First-principles data

Q: What does DFT (r2SCAN) give for Cd2Pb2SnSe5 in I4/mmm (at 4 GPa)?
A: The density of electronic states g(E) within roughly 0.2 eV on either side of the Fermi level is 0.080 states/eV per atom.

Q: What does HISS give for TaRuCoNi in Pmmm?
A: The density of electronic states g(E) within roughly 0.2 eV on either side of the Fermi level is 0.230 states/eV per atom, the DOS spin polarization near EF is -47.35 % and the maximum local spin moment is 1.827 Bohr magnetons.

Q: What does DFT (r2SCAN) give for Ta5TiGa2C2 in Amm2?
A: The density of electronic states g(E) within roughly 0.2 eV on either side of the Fermi level is 0.405 states/eV per atom, the VRH shear modulus G is 111.0 GPa, the Young's modulus (Voigt–Reuss–Hill average) is 285.4 GPa, the Poisson's ratio (Voigt–Reuss–Hill average) is 0.286, the longitudinal acoustic velocity (polycrystalline average) is 5.373 km s⁻¹ and the vt (polycrystal) is 2.943 km s⁻¹.

Task: estimate the rVV10 result for ZrVS2Se2 in P-6m2 (lattice parameters set to MoVS2Se2 values).
Answer: density of electronic states g(E) within roughly 0.2 eV on either side of the Fermi level 0.638 states/eV per atom, DOS spin polarization near EF -28.56 % and maximum local spin moment 0.756 Bohr magnetons

Q: What does HSE12 give for La3Cu2Zn4 in C2/m?
A: The density of electronic states g(E) within roughly 0.2 eV on either side of the Fermi level is 0.609 states/eV per atom.

Task: estimate the BLYP result for LaAu4Sn3 in P4/mmm.
Answer: density of electronic states g(E) within roughly 0.2 eV on either side of the Fermi level 0.438 states/eV per atom

Task: estimate the SCAN result for HfTiMoPd in P4mm ((001) plane strained biaxially by +3.6%).
Answer: density of electronic states g(E) within roughly 0.2 eV on either side of the Fermi level 0.715 states/eV per atom, average vF 3.765 10⁵ m/s, energy relative to the unstrained structure 38.71 meV/atom and mean in-plane normal stress in the tension-positive convention 9.893 GPa

Q: What does DFT (PBEsol) give for MgPd5Cu2 in I4/mmm?
A: The density of electronic states g(E) within roughly 0.2 eV on either side of the Fermi level is 0.924 states/eV per atom, the VRH shear modulus G is 52.07 GPa, the Young's modulus (Voigt–Reuss–Hill average) is 141.4 GPa, the C11 is 211.2 GPa, the C12 is 135.2 GPa and the C13 is 153.1 GPa.

Task: estimate the hybrid DFT (HSE06) result for Ir4B in R-3m.
Answer: density of electronic states g(E) within roughly 0.2 eV on either side of the Fermi level 0.579 states/eV per atom

Task: estimate the r²SCAN+rVV10 result for SnGeTe3 in P-31m ((0001) plane strained biaxially by -1%).
Answer: density of electronic states g(E) within roughly 0.2 eV on either side of the Fermi level 0.349 states/eV per atom, energy relative to the unstrained structure 1.795 meV/atom and mean in-plane normal stress in the tension-positive convention -0.775 GPa

Task: estimate the PBEsol+SOC result for VPt8 in I4/mmm.
Answer: density of electronic states g(E) within roughly 0.2 eV on either side of the Fermi level 1.064 states/eV per atom

Q: What does DFT (r2SCAN) give for Ta2Si in I4/mcm (+1.6% uniaxial strain parallel to [110])?
A: The density of electronic states g(E) within roughly 0.2 eV on either side of the Fermi level is 0.495 states/eV per atom, the energy relative to the unstrained structure is 4.039 meV/atom and the uniaxial stress σ (positive in tension) is 5.072 GPa.

Q: What does DFT (PBEsol) give for SnHg2F6 in P-62m?
A: The density of electronic states g(E) within roughly 0.2 eV on either side of the Fermi level is 0.132 states/eV per atom.

Q: What does HSEsol give for Ga2Bi2Te5 in P-3m1?
A: The density of electronic states g(E) within roughly 0.2 eV on either side of the Fermi level is 0.281 states/eV per atom.

Q: What does TASK give for Sc6N in P-31m (on the lattice of Sc6O)?
A: The density of electronic states g(E) within roughly 0.2 eV on either side of the Fermi level is 1.421 states/eV per atom.

Task: estimate the DFT-LDA result for Zn2InAs2 in I4/mmm.
Answer: density of electronic states g(E) within roughly 0.2 eV on either side of the Fermi level 0.332 states/eV per atom

Task: estimate the DFT (r2SCAN) result for Ni2AgCu2 in I4mm.
Answer: density of electronic states g(E) within roughly 0.2 eV on either side of the Fermi level 0.734 states/eV per atom, DOS spin polarization near EF -60.49 % and maximum local spin moment 0.714 Bohr magnetons

Task: estimate the vdW-DF-cx result for MoZr2Se3Te3 in P3m1.
Answer: density of electronic states g(E) within roughly 0.2 eV on either side of the Fermi level 0.318 states/eV per atom

Q: What does DFT-LDA give for MgLaNi2Sn2 in P-3m1?
A: The density of electronic states g(E) within roughly 0.2 eV on either side of the Fermi level is 0.635 states/eV per atom.

Q: What does optB88-vdW give for SrPtGa6 in P4/mmm?
A: The density of electronic states g(E) within roughly 0.2 eV on either side of the Fermi level is 0.322 states/eV per atom.

Task: estimate the DFT-LDA result for Ru3Pt2Ni in P3m1.
Answer: density of electronic states g(E) within roughly 0.2 eV on either side of the Fermi level 1.275 states/eV per atom

Q: What does optB88-vdW give for Sr3Al2SnGe in Imm2?
A: The density of electronic states g(E) within roughly 0.2 eV on either side of the Fermi level is 0.280 states/eV per atom.

Task: estimate the DFT (r2SCAN) result for LiYbAg2Sb2 in P-3m1 (remark: doubtful: the average over energy may be far from the value at the Fermi level itself, and can even change the other way).
Answer: density of electronic states g(E) within roughly 0.2 eV on either side of the Fermi level 1.103 states/eV per atom

Q: What does DFT-LDA give for Rb3CrSe4 in I-43m?
A: The density of electronic states g(E) within roughly 0.2 eV on either side of the Fermi level is 0.515 states/eV per atom, the DOS spin polarization near EF is 99.34 % and the maximum local spin moment is 1.007 Bohr magnetons.